The removal of one surface atom as W(g) on initially clean W(110) after adsorption of 3.5 Br atoms per nm² (0.85 nm² cell) was studied in r2SCAN+rVV10 (remark: not checked against measurements; an upper bound), where its energy cost of removal at the easiest site found, with any ligands abstracted from the surface equals 9.57 eV.
Within HSE06//r2SCAN+rVV10, the removal of one surface atom as NH3(g) on GaN(10-10) with one NH2 on each top Ga and one H on each top N, after adsorption of 4.1 HF per nm² (0.99 nm² cell) (remark: not checked against measurements; an upper bound) is found to have an energy cost of removal at the easiest site found, with any ligands abstracted from the surface of 0.33 eV.
Within r2SCAN+rVV10, the removal of one surface atom as GeCl2(g) on Ge(111) bearing one H per top Ge atom, following adsorption of 3.2 HCl per nm² (1.25 nm² cell) (remark: not checked against measurements; a rebuilt layer, which a real surface needn't reach; an upper bound) is found to have an energy cost of removal at the easiest site found, with any ligands abstracted from the surface of 3.47 eV.
The removal of one surface atom as SiH2(g) on monolayer H-terminated Si(111) (one H per top Si atom) after uptake of a further 3.5 H atoms per nm² (1.15 nm² cell) was studied in r2SCAN+rVV10 (remark: not checked against measurements; a rebuilt layer, which a real surface needn't reach; an upper bound), where its energy cost of removal at the easiest site found, with any ligands abstracted from the surface equals 3.01 eV.
The removal of one surface atom as GaBr3(g) on InGaZnO4 (amorphous, initially bare) after HBr adsorption to a surface coverage of 7.7 per square nanometer (1.16 nm² cell) was studied in RPBE//r2SCAN+rVV10 (remark: not checked against measurements; a rebuilt layer, which a real surface needn't reach; an upper bound; one patch of a glass that a learned potential made), where its energy cost of removal at the easiest site found, with any ligands abstracted from the surface equals 1.85 eV.
The removal of one surface atom as Ru(g) on initially clean Ru(10-10) after adsorption of 13.1 H atoms per nm² (0.92 nm² cell) was studied in RPBE//r2SCAN+rVV10 (remark: not checked against measurements; an upper bound; r2SCAN+rVV10's magnetism here may be an artefact), where its energy cost of removal at the easiest site found, with any ligands abstracted from the surface equals 7.08 eV.
The removal of one surface atom as NH3(g) on restructured a-Si3N4 with NH2 and NH groups after adsorption of 1.7 HF molecules per nm² (1.16 nm² cell) was studied in RPBE//r2SCAN+rVV10 (remark: not checked against measurements; a rebuilt layer, which a real surface needn't reach; an upper bound; one patch of a glass that a learned potential made; the starting surface has a lower form), where its energy cost of removal at the easiest site found, with any ligands abstracted from the surface equals 1.09 eV.
The removal of one surface atom as SiCl4(g) on initially bare CoSi2(111), ending in a Si-Co-Si trilayer, after adsorbing 16.4 Cl per nm² (1.10 nm² cell) was studied in r2SCAN+rVV10 (remark: not checked against measurements; a rebuilt layer, which a real surface needn't reach; an upper bound; r2SCAN+rVV10's magnetism here may be an artefact), where its energy cost of removal at the easiest site found, with any ligands abstracted from the surface equals -1.62 eV.
Within r2SCAN+rVV10, the removal of one surface atom as H2O(g) on reorganized form of the bare monoclinic ZrO2 (001) facet after HCl adsorption to a coverage of 2.8 nm⁻² (1.07 nm² cell) (remark: not checked against measurements; a rebuilt layer, which a real surface needn't reach; an upper bound) is found to have an energy cost of removal at the easiest site found, with any ligands abstracted from the surface of 2.05 eV.
The removal of one surface atom as LaF3(g) on initially bare hexagonal La2O3(0001), after replacing 5.8 O per nm² by 2 F each (1.20 nm² cell) was studied in r2SCAN+rVV10 (remark: not checked against measurements; a rebuilt layer, which a real surface needn't reach; an upper bound; the slab may be too thin), where its energy cost of removal at the easiest site found, with any ligands abstracted from the surface equals 7.60 eV.
The removal of one surface atom as SiF4(g) on Si0.5Ge0.5(100) p(2×2) buckled-dimer surface with 6.5 HF nm⁻² adsorbed on the initially clean surface (1.23 nm² cell) was studied in RPBE//r2SCAN+rVV10 (remark: not checked against measurements; a rebuilt layer, which a real surface needn't reach; an upper bound; one random arrangement of the alloy), where its energy cost of removal at the easiest site found, with any ligands abstracted from the surface equals 1.48 eV.
The removal of one surface atom as Cu(g) on initially bare Cu(100), after adsorbing 3.9 F per nm² (1.01 nm² cell) was studied in RPBE//r2SCAN+rVV10 (remark: not checked against measurements; an upper bound), where its energy cost of removal at the easiest site found, with any ligands abstracted from the surface equals 2.99 eV.
Within r2SCAN+rVV10, the removal of one surface atom as SiI4(g) on rearranged form of bare C54-TiSi2(001), after adsorbing 7.7 I per nm² (1.57 nm² cell) (remark: not checked against measurements; a rebuilt layer, which a real surface needn't reach; an upper bound) is found to have an energy cost of removal at the easiest site found, with any ligands abstracted from the surface of 2.04 eV.
Within r2SCAN+rVV10, the removal of one surface atom as NH3(g) on 3/4-ML F-covered AlN(0001) (ML = one F per top Al) after uptake of 6.0 HF per nm² (1.00 nm² cell) (remark: not checked against measurements; a rebuilt layer, which a real surface needn't reach; an upper bound; the polar slab has an unscreened field) is found to have an energy cost of removal at the easiest site found, with any ligands abstracted from the surface of 2.33 eV.
Within RPBE//r2SCAN+rVV10, the removal of one surface atom as GaO(g) on O adsorbed on clean GaAs(110), coverage 13.3 nm⁻² (1.35 nm² cell) (remark: not checked against measurements; a rebuilt layer, which a real surface needn't reach; an upper bound) is found to have an energy cost of removal at the easiest site found, with any ligands abstracted from the surface of 4.06 eV.
Within r2SCAN+rVV10, the removal of one surface atom as AlF3(g) on initially bare α-Al2O3(1-102), after adsorbing 4.1 HF per nm² (1.22 nm² cell) (remark: not checked against measurements; an upper bound) is found to have an energy cost of removal at the easiest site found, with any ligands abstracted from the surface of 6.65 eV.